trigonal Cs₃NaZn₂H₈ [P3̄m1, #164] | r2SCAN+SOC | spin splitting of the valence band 0.00 meV | k-linear spin-splitting coefficient of the valence band 0.00 eV Å | CB spin splitting 0.00 meV | conduction band spin splitting parameter α_c 0.00 eV Å
Cd2SnGeAs4 [I-4] | HSE06+SOC | m_e* (lightest direction) 0.031 m_e | maximum electron effective mass m*_e,max over all directions 0.040 m_e | electron effective mass for density of states calculations 0.032 m_e | effective DOS N_c (T = 300 K) 1.4e+17 cm⁻³ | hole mass 0.30 m_e | smallest eigenvalue of the hole effective mass tensor 0.20 m_e